Simulation summary

## Ta2SiS2, isolated sheet, 2L, parallel, top-layer S over bottom-layer Si
LDA results
calculated energy gap: 0.00 eV

## WSSe, isolated sheet, two stacked monolayers, same orientation, selenium over hollow sites
HSE06@PBE results
calculated energy gap: 1.57 eV